Simulation summary

HoNaS2 (R-3m, no. 166), (10-10) facet, thickness t = 4.5 Å by r²SCAN (remark: not the ground state; doubtful: the cell isn't fully relaxed) → largest spin moment on one atom 3.929 μB
InScSe2 (R-3m, no. 166) by SevenNet-0 (machine-learned potential) → formation energy -1.20 eV/atom
FeRh2Al3 (P4/mmm), (110) surface, 8.3 Å film by PBEsol → surface energy 2.32 J/m2
Sc3ZrN4 (Pm-3m, no. 221), carbon-for-nitrogen substitution (next to 6 Sc), sublattice concentration 1/16 by r²SCAN → substitution energy 2.95 eV
PbCuF4 (C2/m), (010) surface, 11.5 Å film by r²SCAN → computed band gap 0.00 eV
ordered MgSe0.75S0.25 (P-43m, no. 215) by PBEsol → shear modulus (Hill average) 15.68 GPa, Young's modulus (Hill average) 42.62 GPa, energy of mixing from MgSe and MgS in the F-43m structure 4.973 meV/atom, Poisson's ratio (Hill average) 0.359, longitudinal speed of sound in a polycrystal 4.863 km/s, transverse speed of sound in a polycrystal 2.280 km/s
VTi2O5 (C2/c, no. 15), lead-for-titanium substitution, sublattice concentration 1/8 by r²SCAN → net spin moment of the cell 10 μB, largest spin moment on one atom 1.949 μB
Co4PtNi (Pmm2), (110) surface, 6.2 Å film by MACE-MPA-0 (machine-learned potential) → surface energy 1.94 J/m2
GeSi8C (Cm, no. 8) by SevenNet-0 (machine-learned potential) → volume 18.5 Å³/atom
Sc3Zr5Si (Fmm2, no. 42) by HSE06 → computed band gap 0.00 eV
Na3B20 (Cmmm, no. 65), neutral boron-site vacancy (site 2 of 6), 46-atom host supercell, B-rich regime by PBEsol → formation energy 3.77 eV
ordered Mg0.2Cd0.8Te (R3m, no. 160), (11-20) facet, thickness t = 6.9 Å by HSE06 → ionization potential 5.82 eV
TiSi2C3 (Imm2, no. 44) by HSE03 → computed smallest direct gap 1.683 eV
Ni2TiSi2 (P4/nmm, no. 129), (100) facet, thickness t = 7.1 Å by vdW-DF3-opt1 (remark: doubtful: it includes the strain energy of another functional's geometry) → surface energy 2.19 J/m2
Bi8Rh3Y4 (P-4m2, no. 115), neutral rhodium-on-bismuth antisite (site 3 of 4), periodic cell with 30 atoms by r2SCAN+SOC → density of states within about 0.4 eV of the Fermi level 0.693 states/eV per atom
BaSr2Mg (C2/m), Ag substituting for Mg, 1 in 8 by PBEsol → lattice constant a 8.340 Å, lattice constant b 8.347 Å, lattice constant c 11.17 Å, mean distance from the doped site to its 8 nearest neighbours 3.487 Å, change in volume per atom -1.308 %